Calculations on AlCrSbO6 in P42nm, No. 102 with r²SCAN+U yield an average chromium spin moment with its induced spin polarisation included of 2 Bohr magnetons.

Calculations on K2RhBr2Cl4 in I4/mmm, No. 139 with r2SCAN yield an average rhodium spin moment with its induced spin polarisation included of 1 Bohr magnetons.